DFT results

* Fe6AlGe (P4/mmm): HSE06 formation enthalpy -0.1 eV atom⁻¹